{"formula": "AuMg₂Ba", "sg": "Cmcm", "case": "(001) slab, 16.8 Å slab", "xc": "BEEF-vdW", "remark": "doubtful: it includes the strain energy of another functional's geometry", "E_surf [J/m²]": 0.66}
{"formula": "MnAuCs₂Br₆", "sg": "I4/mmm", "case": "(100) slab, 3.9 Å slab", "xc": "r²SCAN+rVV10", "remark": "doubtful: it includes the strain energy of another functional's geometry", "E_surf [J/m²]": 0.20}
{"formula": "RhCo8", "sg": "I4/mmm", "case": "(100) surface, 11.2 Å film", "xc": "r²SCAN", "E_surf [J/m²]": 2.55}
{"formula": "Au₈Co", "sg": "I4/mmm", "case": "(100) slab, 17.4 Å slab", "xc": "PBEsol", "remark": "not the ground state; doubtful", "E_surf [J/m²]": 1.27}
{"formula": "W₈Ta₂Ti", "sg": "C2/m", "case": "(100) slab, 15.6 Å slab", "xc": "MACE-MPA-0 (machine-learned potential)", "E_surf [J/m²]": 3.38}
{"formula": "Mn", "sg": "P63/mmc", "case": "(0001) surface, 15.9 Å film", "xc": "r²SCAN", "E_surf [J/m²]": 2.93}
{"formula": "RhIrMg₄Ge₂", "sg": "P-6m2", "case": "(11-20) slab, 8.5 Å slab", "xc": "PBEsol", "E_surf [J/m²]": 1.30}
{"formula": "RhSc₅Mg₄", "sg": "P4/mmm", "case": "(110) slab, 9.2 Å slab", "xc": "HSE06", "remark": "doubtful: it includes the strain energy of another functional's geometry", "E_surf [J/m²]": 1.16}
{"formula": "RbMgSbBr6", "sg": "P312", "case": "(11-20) surface, 10.6 Å film", "xc": "PET-OMat-S (machine-learned potential)", "E_surf [J/m²]": 0.12}
{"formula": "Ta₂BaO₆", "sg": "P-31m", "case": "(11-20) slab, 5.3 Å slab", "xc": "BLYP", "remark": "doubtful: it includes the strain energy of another functional's geometry", "E_surf [J/m²]": 0.53}
{"formula": "CoRuMgSi", "sg": "F-43m", "case": "(110) slab, 8.2 Å slab", "xc": "HSE06", "remark": "doubtful: it includes the strain energy of another functional's geometry", "E_surf [J/m²]": 2.05}
{"formula": "Sc6C2Bi3", "sg": "I4/mmm", "case": "(101) surface, 4.3 Å film", "xc": "r²SCAN+SOC", "remark": "doubtful: it includes the strain energy of another functional's geometry", "E_surf [J/m²]": 0.97}
{"formula": "Al₄InPSb₄", "sg": "I-4", "case": "(100) slab, 9.6 Å slab", "xc": "MACE-MPA-0+D3(BJ) (machine-learned potential)", "E_surf [J/m²]": 0.92}
{"formula": "AlCuIrTi", "sg": "F-43m", "case": "(110) slab, 10.7 Å slab", "xc": "PBEsol", "E_surf [J/m²]": 1.95}
{"formula": "NiCa₆As₂", "sg": "P-62m", "case": "(10-10) slab, 6.8 Å slab", "xc": "HSE06", "remark": "doubtful: it includes the strain energy of another functional's geometry", "E_surf [J/m²]": 0.49}
{"formula": "Be₂RaP₂", "sg": "I4/mmm", "case": "(100) slab, 5.6 Å slab", "xc": "HSE06", "E_surf [J/m²]": 0.92}
{"formula": "ScS", "sg": "P6₃/mmc", "case": "(11-20) slab, 7.2 Å slab", "xc": "LDA", "remark": "doubtful: it includes the strain energy of another functional's geometry", "E_surf [J/m²]": 1.40}
{"formula": "Ag2Te2Se", "sg": "C2/m", "case": "(100) surface, 6.9 Å film", "xc": "PET-OMat-S (machine-learned potential)", "E_surf [J/m²]": 0.34}
{"formula": "Rh₇Ir₂", "sg": "P-31m", "case": "(11-20) slab, 4.6 Å slab", "xc": "PBEsol", "E_surf [J/m²]": 2.87}
{"formula": "Mo₃W₂Nb", "sg": "Cmmm", "case": "(010) slab, 14.2 Å slab", "xc": "r²SCAN+D3(BJ)-ATM", "E_surf [J/m²]": 4.49}
{"formula": "GaRhV₂", "sg": "I4/mmm", "case": "(100) slab, 8.2 Å slab", "xc": "PBEsol", "E_surf [J/m²]": 2.41}
{"formula": "Rh₃Pu", "sg": "Pm-3m", "case": "(111) slab, 6.8 Å slab", "xc": "r²SCAN", "remark": "doubtful", "E_surf [J/m²]": 1.86}
{"formula": "LiInSi2O6", "sg": "C2/c", "case": "(001) surface, 5.1 Å film", "xc": "PBEsol", "E_surf [J/m²]": 1.29}
{"formula": "Ni₄La₂P₃", "sg": "I-4m2", "case": "(100) slab, 3.9 Å slab", "xc": "r²SCAN+rVV10", "E_surf [J/m²]": 1.73}